r2SCAN+rVV10 gives a 2D slab of silicon disulfide (SiS2) (#14) (number of layers: 1) a theoretical lowest direct band-gap energy E_dir of 3.960 eV.
DFT (PBE) predicts that Ru2GeSi (#4) has a smallest interatomic separation of 2.415 angstrom.
PBE+D3(BJ) gives CuAu-ordered GaInSb2 (remark: doubtful: the k-mesh, or the interpolation on it, may be too coarse) a G_VRH of 18.91 GPa, an E_Hill of 49.75 GPa, an isotropic Poisson ratio (VRH) of 0.315, a polycrystalline longitudinal elastic wave velocity vl of 3.574 km s⁻¹, a transverse acoustic velocity vT in polycrystalline form of 1.857 km s⁻¹ and a θD from the mean sound velocity of 194.1 K.
DFT (PBE) gives a (100) thin film of In3PAsSb (film thickness ca. 9 Å, Miller indices {100} in the underlying tetragonal lattice, N substitution at the outermost As positions) an average distance from each atom to its closest neighbor of 2.541 angstrom, a separation of the outermost nuclei along the surface normal of 7.333 angstrom and a separation between a replacement atom and the closest atom in the rest of the thin film of 2.118 angstrom.